DFT results

1. Bi2MnO6 (P-31m): HISS (remark: not the ground state) maximum local spin moment 4.552 Bohr magnetons
2. YCrF6 (R-3), -4.5% biaxial strain in the (0001) plane, other dimensions held: DFT (PBEsol) maximum local spin moment 2.492 Bohr magnetons, E_strain 1.681 meV per atom, mean in-plane normal stress in the tension-positive convention -0.489 GPa
3. InVF3 (Pm-3m), (111) in-plane biaxial strain of -1%: PBEsol+U maximum local spin moment 2.730 Bohr magnetons, E_strain 0.737 meV per atom, mean in-plane normal stress in the tension-positive convention -0.653 GPa
4. stannite-type CuMn2InSe4 (I-42m): PBEsol+SOC maximum local spin moment 4.142 Bohr magnetons, largest magnitude of the atomic orbital moment μ_L 0.013 Bohr magnetons
5. ilmenite-type NiMnO3 (R-3), (0001) biaxial strain, ε_∥ = -3%, ε_⊥ = 0: r2SCAN+rVV10 maximum local spin moment 2.451 Bohr magnetons; vs experiment: unstrained NiMnO3 (R-3): ordered moment 2.2 μB (for Mn, neutron diffraction)
6. ErCsS2 (R-3m), (0001) in-plane biaxial strain of -1.2%: PBEsol+SOC maximum local spin moment 2.614 Bohr magnetons, largest magnitude of the atomic orbital moment μ_L 4.045 Bohr magnetons
7. GaCoMn2 (P4mm): DFT (r2SCAN) (remark: doubtful: a reported test of magnetic order or of stability may not show what is said of it) maximum local spin moment 3.431 Bohr magnetons
8. VH4O2Cl2 (C2/m): PBEsol+SOC (remark: not the ground state) maximum local spin moment 2.604 Bohr magnetons, largest magnitude of the atomic orbital moment μ_L 0.035 Bohr magnetons